Simulation summary

[r²SCAN] YCuAg [Cmcm]: density of states within about 0.2 eV of the Fermi level = 0.579 states/eV per atom, Drude plasma energy (mean over directions) = 4.602 eV, resistivity times mean free path, ρλ (mean over directions) = 13.24 10⁻¹⁶ Ω m²
[LDA] AuSbSn [F-43m] (remark: doubtful): density of states within about 0.2 eV of the Fermi level = 0.337 states/eV per atom